hexagonal VGe2 (No. 180) / r2SCAN / formation energy -0.13 eV/atom